Simulation summary

1. orthorhombic Al2Mn3Ge [Cmmm]: r2SCAN net moment 0.0 μB/atom
2. Ca3Sn [Pm-3m]: r2SCAN net moment 0.0 μB/atom
3. orthorhombic Mn2NaO4 [Pnma]: r2SCAN+U net moment 1.0 μB/atom
4. tetragonal Ga3NiAc [I4mm]: r2SCAN net moment 0.0 μB/atom